First-principles data

Q: What does r²SCAN give for Sc3TiIn4 (I4/mmm) (in the LuSc3In4 lattice)?
A: The ⟨dNN⟩ is 3.149 Å and the ⟨d⟩ from the Ti site to its 12 NNs is 3.190 Å.

Q: What does WC give for ZrTaGa (P4/nmm)?
A: The average DOS within approximately ±0.2 eV of the Fermi level is 0.818 states/eV per atom.

Q: What does HSE give for ordered Mg0.8Zn0.2Se (R3m)?
A: The atomic volume is 26 Å³ per atom.

Q: What does PET-OMAD-S (machine-learned potential) give for SrZnInGe2 (Imm2)?
A: The bulk modulus K is 52 GPa.

Task: estimate the LDA result for ZrPb2S5Se (P3m1).
Answer: atomic volume 23 Å³ per atom

Task: estimate the PET-OMat-S (machine-learned potential) result for Rh2PdZn3 (P4/mmm).
Answer: enthalpy of formation -0.5 eV/atom

Q: What does LDA+U give for CoInO4 (P2_1/c)?
A: The average DOS within approximately ±0.4 eV of the Fermi level is 0.426 states/eV per atom, the degree of spin polarisation around EF is -69.73 % and the maximum spin magnetic moment on a single atom is 0.934 Bohr magnetons.

Task: estimate the r²SCAN result for La2InFeO6 (R-3) (in the La2GaFeO6 lattice).
Answer: lowest ω_opt(Γ) (< 0 if imaginary) -58.11 cm⁻¹

Task: estimate the GGA-PBEsol result for CuZnHgBO4 (I-4) (remark: without LO-TO splitting).
Answer: highest optical phonon frequency at Γ 842 cm⁻¹

Q: What does PET-OMat-S (machine-learned potential) give for Li2MgSnS4 (P2/m)?
A: The atomic volume is 18 Å³ per atom.

Task: estimate the HSE12 result for TbFe2B2 (I4/mmm).
Answer: calculated band gap 0.0 eV

Q: What does r²SCAN give for ScPdAu (I4mm)?
A: The density ρ is 10.98 g/cm³, the ⟨dNN⟩ is 2.821 Å and the mean nearest-neighbour (NN) distance of gold for a coordination number of 10 is 2.878 Å.

Task: estimate the HSE result for Cs3Br2Cl (Cmcm).
Answer: calculated minimum direct band gap 5.499 eV

Task: estimate the PET-MAD-S 1.6 (machine-learned potential) result for LaCuAs (P63/mmc) (on the lattice of LaAgAs) (remark: without LO-TO splitting).
Answer: highest optical phonon frequency at Γ 120 cm⁻¹

Task: estimate the MACE-MPA-0 (machine-learned potential) result for Ba2Cd2As2O (I4/mmm).
Answer: Hill-averaged shear modulus GH 20.52 GPa, Hill-averaged Young's modulus 53.53 GPa, elastic tensor component C11 74.94 GPa, elastic tensor component C12 50.93 GPa, elastic tensor component C13 22.16 GPa and elastic tensor component C33 75.11 GPa

Q: What does LDA give for Sn5Ge4Si (I-4)?
A: The calculated band gap is 0.0 eV.